Computed values

r2SCAN+rVV10 gives polar o-ZrO2 co-doped on the cation sublattice with Al (6.25%) and Ta (6.25%) ((001) film, εxx = εyy = 0%, single SQS cell (Zr28Al2Ta2O64)) a unit-cell volume per cation site of 33.45 Å^3, a mean anion polar displacement (fluorite reference) of 0.249 Å and an in-plane film stress, averaged over the two in-plane directions (tensile > 0) of 0.0 GPa.